DFT results

Formula	Case	Functional	Remark	Result
CF$_3$C(O)$_2$CC(CF$_3$)O on the (211) surface of rhodium	-	optB88-vdW//rev-vdW-DF2	the same calculation in rev-vdW-DF2 missed its lab check	formation energy w.r.t. H$_2$O(g) + CH$_4$(g) + HF(g) + H$_2$(g) 9.27 eV
atomic P adsorbed on Al-terminated γ-TiAl(110)	-	optB88-vdW//rev-vdW-DF2	the same calculation in rev-vdW-DF2 missed its lab check	formation energy referenced to gas-phase PH$_3$ and H$_2$ -1.49 eV
COOH on Si-terminated Mo$_3$Si(110)	-	rev-vdW-DF2	this method missed its lab check	E$_f$ [H$_2$O(g)/CH$_4$(g)/H$_2$(g) reference] 1.38 eV
cyclic adsorbate cyclo[CH(O)CHCHCHCH] on a W(110) slab	-	RPBE//rev-vdW-DF2	the same calculation in rev-vdW-DF2 missed its lab check	E$_f$ [H$_2$O(g)/CH$_4$(g)/H$_2$(g) reference] 5.41 eV
adsorbed cyclo[CH(SiCl$_2$)CHCHCHCH] on the Si-terminated PtSi(011) surface (axes b < a < c)	-	rev-vdW-DF2	this method missed its lab check	formation energy w.r.t. HCl(g) + SiH$_4$(g) + CH$_4$(g) + H$_2$(g) 1.83 eV
Ru(PhEt) adsorbed on Ru(10-11)	PhEt: ethylbenzene	optB88-vdW//rev-vdW-DF2	the same calculation in rev-vdW-DF2 missed its lab check	formation energy referenced to solid Ru and gas-phase CH$_4$ and H$_2$ 5.83 eV
cyclo[C(CHCH$_2$)CHCHCHCH] on Ru/Si-terminated RuSi(110) in the CsCl structure type	-	r²SCAN+rVV10//rev-vdW-DF2	the same calculation in rev-vdW-DF2 missed its lab check	formation energy referenced to gas-phase CH$_4$ and H$_2$ 7.93 eV
NH$_2$ on Mo(110) with 5.3 preadsorbed Cl atoms per nm²	surface cell area 1.12 nm²	optB88-vdW//rev-vdW-DF2	the same calculation in rev-vdW-DF2 missed its lab check on clean surfaces	formation energy referenced to gas-phase NH$_3$ and H$_2$ -0.95 eV; adsorption energy difference from the bare surface (positive if weaker) 0.32 eV
Cl interstitial in amorphous In-Ga-Zn-O (In:Ga:Zn = 3:2:1)	three-coordinate chloride site when q = -1, r(In–Cl) = 2.47, 2.57 and 2.82 Å, E$_C$ − E$_F$ = 0, ½Cl$_2$ reference state	DD-PBE0	a learned potential made the glass; not checked against measurements; one site in one model	formation energy in charge state -1 -0.84 eV
V_Ge near the fully strained Si$_{0.5}$Ge$_{0.5}$/Si(001) heterointerface	4.9 Å into the Si0.5Ge0.5 from interface 1, at a site bonded to 2 Ge + 2 Si, Fermi level at the VBM of Si0.5Ge0.5, against Ge	r2SCAN	one site in one model; not checked against measurements	defect formation energy in charge state 0 2.96 eV; defect formation energy in charge state -1 3.13 eV; defect formation energy in charge state -2 3.44 eV
Al(CH$_3$) on the (0001) surface of cobalt	-	optB88-vdW//rev-vdW-DF2	the same calculation in rev-vdW-DF2 missed its lab check	formation energy referenced to solid Al and gas-phase CH$_4$ and H$_2$ -0.75 eV
PH$_2$ adsorbed on the Al/Rh-terminated RhAl(110) surface	-	r²SCAN+rVV10//rev-vdW-DF2	the same calculation in rev-vdW-DF2 missed its lab check	formation energy referenced to gas-phase PH$_3$ and H$_2$ -1.93 eV
TiH(NH$_2$) adsorbed on the N/Ti-terminated TiN(100) surface	-	r²SCAN+rVV10//rev-vdW-DF2	the same calculation in rev-vdW-DF2 missed its lab check	E$_{form}$ (ref. Ti(s), NH$_3$(g)) -0.93 eV
substitutional Cl on the O site in amorphous In-Ga-O (In:Ga = 1:2)	at an O site with original Ga–O bond lengths of 1.87, 1.88 and 2.04 Å, E$_F$ at the CBM, referenced to ½Cl$_2$ and ½O$_2$	HSE06	a learned potential made the glass; not checked against measurements; one site in one model	formation energy in charge state +1 2.48 eV; formation energy in charge state -1 3.98 eV
CN adsorbed on Si-terminated ZrSi2(021) (axes c < a < b)	-	r²SCAN+rVV10//rev-vdW-DF2	the same calculation in rev-vdW-DF2 missed its lab check	E$_f$ [CH$_4$(g)/NH$_3$(g)/H$_2$(g) reference] 2.13 eV
CH3NHCH2 adsorbed on Ir(111)	-	r²SCAN+rVV10//rev-vdW-DF2	the same calculation in rev-vdW-DF2 missed its lab check	E$_f$ [CH$_4$(g)/NH$_3$(g)/H$_2$(g) reference] 0.58 eV
peroxide defect formed by hole self-trapping (charge state +2) in low-density a-InGaZnO$_4$ (5.53 g/cm³)	on atoms within a few Å of an O site at the VBM, initially bonded to Ga (1.83 Å), Zn (1.90 Å) and Zn (1.91 Å), E$_F$ at the CBM, relative to the pristine film	HSE06	a learned potential made the glass; not checked against measurements, and a related check on crystals missed; one site in one model	formation energy in charge state +2 4.08 eV
substitutional F at the O site in a-InGaZnO with In:Ga:Zn = 4:1:1	at an O site with original In–O bond lengths of 2.11, 2.11 and 2.11 Å, E$_F$ at the CBM, referenced to ½F$_2$ and ½O$_2$	DD-PBE0	a learned potential made the glass; not checked against measurements; one site in one model; may include the glass's own relaxation	formation energy in charge state +1 -0.82 eV; formation energy in charge state -1 0.47 eV
interstitial oxygen in amorphous gallium zinc oxide (Ga:Zn = 1:2)	at a site where it rests at charge 0 as a peroxide ion, with O bonded to Zn at 1.97 Å, Zn at 2.04 Å, Zn at 2.20 Å, and O bonded to Zn at 2.01 Å, Ga at 2.20 Å, Zn at 2.50 Å, Fermi level at the conduction band minimum, against ½O2	r2SCAN	a learned potential made the glass; not checked against measurements, and a related check on crystals missed; a single hole may be bound too weakly; one site in one model	formation energy in charge state -1 -0.34 eV
CH$_2$C(C)NC adsorbed on the Co/Si-terminated CoSi(100) surface	-	r²SCAN+rVV10//rev-vdW-DF2	the same calculation in rev-vdW-DF2 missed its lab check; the slab's lower magnetic state isn't used	E$_f$ [CH$_4$(g)/NH$_3$(g)/H$_2$(g) reference] 6.65 eV
CN adsorbed on the Hf/N-terminated HfN(100) surface	-	optB88-vdW//rev-vdW-DF2	the same calculation in rev-vdW-DF2 missed its lab check; the program warned about an electronic state	E$_f$ [CH$_4$(g)/NH$_3$(g)/H$_2$(g) reference] 1.12 eV
SiCH3 on Si-terminated tetragonal MoSi2(112) with 14.5 preadsorbed O atoms per nm²	1.24 nm² of surface per periodic cell	RPBE//rev-vdW-DF2	the same calculation in rev-vdW-DF2 missed its lab check on clean surfaces; the surface itself rearranges; the layer rearranges into a higher form than its reference, and a lower one may exist; the layer has a lower arrangement that the search missed; may include a further rebuilding of the surface	E$_f$ [CH$_4$(g)/SiH$_4$(g)/H$_2$(g) reference] 2.27 eV; adsorption energy difference from the bare surface (positive if weaker) 1.94 eV
AlCpCl adsorbed on Al-terminated RuAl(100)	-	optB88-vdW//rev-vdW-DF2	the same calculation in rev-vdW-DF2 missed its lab check	formation energy relative to Al(s), CH$_4$(g), HCl(g) and H$_2$(g) 3.33 eV
Al(N(CH3)2)Cp adsorbed on Al/Sc-terminated Al3Sc(111)	-	optB88-vdW//rev-vdW-DF2	the same calculation in rev-vdW-DF2 missed its lab check	formation energy relative to Al(s), CH$_4$(g), NH$_3$(g) and H$_2$(g) 5.59 eV